Calculated properties

Ru-on-Ru(10-15) thermal ALD (precursor: Ru(ethylbenzene)(1,3-butadiene), reactant: H2O), doses: 10 Pa for 2 s then 100 Pa for 10 s, with 5 s purges, PhEt: ethylbenzene
functional: a mean-field microkinetic model on RPBE//rev-vdW-DF2 (worse than guessing on published processes)
remark: this model missed its lab check; every site acts as a step edge in the model; the precursor already loosens a ligand as it lands; the model has no sink for the precursor's carbon, so any that stays limits growth; no sign that the precursor is stable
highest temperature of the ALD window (scanned from 50 to 400 °C): 300 °C

thermal ALD of Rh on Rh(111) from Rh(Me-amd)(CO)2, then H2, doses: 10 Pa for 2 s then 100 Pa for 10 s, with 5 s purges, Me-amd: N,N'-dimethylacetamidinate
functional: a mean-field microkinetic model on RPBE//rev-vdW-DF2 (worse than guessing on published processes)
remark: this model missed its lab check; the model has no sink for the precursor's carbon, so any that stays limits growth; no sign that the precursor is stable; near this end, growth that counts as self-limited may still rise with the dose
highest temperature of the ALD window (scanned from 50 to 400 °C): 325 °C

thermal ALD of Mo on Mo(110) from Mo(PhMe)2, then O2, then H2, doses: 10 Pa for 2 s then 100 Pa for 10 s then 100 Pa for 10 s, with 5 s purges
functional: a mean-field microkinetic model on rev-vdW-DF2 (worse than guessing on published processes)
remark: this model missed its lab check; depends on steps whose barriers are unknown; the model has no sink for the precursor's carbon, so any that stays limits growth; no sign that the precursor is stable; saturation is unsure, as dense layers rebuild the surface; rests on which adsorbates are assumed to crowd each other; the precursor may go on decomposing, so the real window may end far lower; the film may be impure
highest temperature of the ALD window (scanned from 50 to 400 °C): 400 °C

thermal ALD of Ir on Ir(111) from Ir(C2H4)2Cp, then O2, doses: 10 Pa for 2 s then 100 Pa for 10 s, with 5 s purges
functional: a mean-field microkinetic model on optB88-vdW//rev-vdW-DF2 (worse than guessing on published processes)
remark: this model missed its lab check; the model has no sink for the precursor's carbon, so any that stays limits growth; no sign that the precursor is stable; near this end, the outcome rests on a by-product's vapour pressure, which is very unsure
highest temperature of the ALD window (scanned from 50 to 400 °C): 400 °C